First-principles data

Al_6/MgO(100) (clean surface), lowest-energy structure found, unreacted with the surface
functional: HSE06+D3(BJ)//r2SCAN+rVV10
remark: the same calculation in r2SCAN+rVV10 missed its lab check
binding energy per atom relative to isolated adatoms (positive = bound): 1.21 eV
cohesive energy per atom of the adsorbed cluster, including its bonding to the surface, vs. free atoms (positive = bound): 2.73 eV
ΔE of fission into supported clusters of size 4 and 2: 1.22 eV

sphalerite (zinc sulfide), Hᵢ, in the lowest-energy configuration along its migration path
functional: r2SCAN
remark: not checked against measurements
Ω_rel for q = +1 with EF at the valence-band maximum: 13.8 Å^3
relaxation volume in charge state +1 with the Fermi level at the conduction band minimum: 23.2 Å^3

SiN(C(CH₃)(NCH₃))(CH₃) adsorbed at the (0001) facet of Ru
functional: rev-vdW-DF2
remark: this method missed its lab check
reaction energy of formation from gaseous CH₄, NH₃, SiH₄ and H₂: 1.47 eV

transition structure for forming SiHCl₂ and SiCl₄ from SiHCl₃ and SiCl₃ by gas-phase abstraction, along the doublet reaction coordinate
functional: ωB97X-D3(BJ)
r(Si–Cl) for the bond being broken: 2.35 Å
Mayer bond index of the breaking Si···Cl bond: 0.66
d(Si–Cl) of the forming bond: 2.30 Å
Mayer bond order of the incipient Si···Cl bond: 0.74

a-InGaZnO (In:Ga:Zn = 4:1:1) with one O atom replaced by F, O site with O–In bonds of 2.08, 2.12 and 2.13 Å before defect formation, εF at the CBM, μ = ½E(F₂) and ½E(O₂)
functional: r2SCAN
remark: a learned potential made the glass; not checked against measurements; one site in one model; the ion has left its site, so it's more like an interstitial near a neutral vacancy; in a larger cell the conduction band may take its electrons; includes a lasting rearrangement of the glass
E_form, charge state -1: 0.07 eV

a-InGaZnO (In:Ga:Zn = 2:2:1), O atom (bonded to 2 In and 1 Zn at 1.93 to 2.06 Å), defect-free, melt-quenched sample 6
functional: HSE06 on r2SCAN geometries
remark: such values missed their lab check; a learned potential made the glass; the sign means little, as η is near 1
¹⁷O quadrupole coupling C_Q (eQV_zz/h): -4.66 MHz

Pt_3/GaAs(110) (clean surface), putative ground state, reactive adsorption included
functional: r2SCAN+rVV10
remark: this method missed its lab check; it reacts with the surface, and a lower structure may well be missing
binding energy per atom relative to isolated adatoms (positive = bound): 0.60 eV
energy per atom relative to the bulk metal: 0.44 eV
cohesive energy per atom of the adsorbed cluster, including its bonding to the surface, vs. free atoms (positive = bound): 5.67 eV

Ir(cyclo[C(CH₂)CHCHCHCH])(chd)* dissociation on Ir(111) (forming Ir(chd)* + cyclo[C(CH₂)CHCHCHCH]*), chd: 1,3-cyclohexadiene
functional: rev-vdW-DF2
Ir-C bond length in the transition state (breaking bond): 2.64 Å
abs(ν_imag) at the TS, rigid slab: 185 cm⁻¹
net Bader charge of the adsorbate at the transition state: 0.07 e
ZPVE correction to the forward barrier height: -0.06 eV

gas-phase dissociation PHEt⁺ (rearranged) → PEt⁺ + H
functional: ωB97M-V//ωB97X-D3(BJ)
remark: not checked against measurements
0 K dissociation energy: 3.41 eV

gaseous CH3F⁺, doublet, cation of: fluoromethane
functional: ωB97X-D3(BJ)
Hirshfeld charge on C: 0.24 e
lowest net atomic charge on H from Hirshfeld population analysis: 0.15 e
maximum H partial atomic charge (Hirshfeld): 0.23 e
Hirshfeld charge on F: 0.14 e
unpaired spin population on carbon from Hirshfeld analysis: 0.36
least positive Hirshfeld spin population of any hydrogen atom: 0.01

amorphous In-Ga-O with In:Ga = 3:1, O atom (bonded to 4 In; 3.20 Å from the defect) at an O vacancy (charge 0; the missing O was bonded to 3 In and 1 Ga; nearest metals In at 1.9 Å, In at 2.2 Å, In at 2.5 Å, Ga at 3.1 Å and Ga at 3.5 Å)
functional: HSE06 on r2SCAN geometries
remark: such values missed their lab check; a learned potential made the glass; it may ionize in a larger cell; includes a lasting rearrangement of the glass
¹⁷O quadrupole coupling C_Q (eQV_zz/h): -2.95 MHz

intermediate in the gas-phase ligand-exchange reaction MoO₂Br₂ + Al(CH₃)₂Cl → MoO₂BrCl + Al(CH₃)₂Br, singlet, with both the reactant and the product bonds
functional: PW6B95-D3(BJ)//ωB97X-D3(BJ)
remark: not checked against measurements
H(298 K) − ΣH(free reactants, 298 K): -46.3 kJ mol⁻¹

the aqueous cleavage of the Si-Si bond of Si(SiH3)(OH)2-SiH3 (a cluster model of silicon) by NH3, 3 further explicit waters, etchant at 1 mol/L, associative path
functional: ωB97M-V/SMD//B3LYP-D4
remark: this method missed its lab check
Gibbs energy change ΔG for forming the prereaction complex from the separated reactants at 25 °C: 16.0 kJ mol⁻¹
first transition-state free energy referenced to the reactants at infinite separation (silicon–nitrogen bond formation, 25 °C): 48.8 kJ mol⁻¹
relative Gibbs energy of intermediate 1 (adduct, 25 °C, separated reactants = 0): 45.7 kJ mol⁻¹
ΔG‡ of TS2 (Si–Si scission, 25 °C) measured from the separated reactants: 89.8 kJ mol⁻¹
relative Gibbs energy ΔG of INT2 (bond cleaved, incoming group bound to the central atom, 25 °C, separated reactants as zero): 84.8 kJ mol⁻¹
relative Gibbs energy of the third transition state (hydrogen transfer, 25 °C, separated reactants = 0): 86.0 kJ mol⁻¹

alpha-GeSe (space group Pnma), Br on Se's site
functional: HSE06
remark: a charge may not be stable; this method missed its lab check
charge-state transition level (+/-) referenced to the VBM: 1.27 eV
charge-state transition level (+/-) under the CBM: 0.10 eV

polar Pca2₁ phase of Hf₀.₅Zr₀.₅O₂ with 3.12 cat.% Ga and F on 1.56% of anion sites, σ = 0, Zr₁₆Hf₁₅GaO₆₃F SQS (one configuration), homogeneous P reversal through P4_2/nmc
functional: r2SCAN
remark: the same calculation in r2SCAN+rVV10 missed its lab check; real films switch at far lower fields
homogeneous-switching coercive field from the path's steepest slope, forward: 14.4 MV/cm
Ec,int from the path's maximum slope, backward direction: 12.9 MV/cm

aluminum (space group #225), complex formed by two interstitial hydrogen atoms, 108 host sites per supercell, solute spacing 1.93 Å, CN = 4 (Al) for one H and 6 (Al) for the other, 3 host atoms common to both coordination shells
functional: r2SCAN
remark: not checked against measurements
E_bind (> 0 attractive, < 0 repulsive): -0.072 eV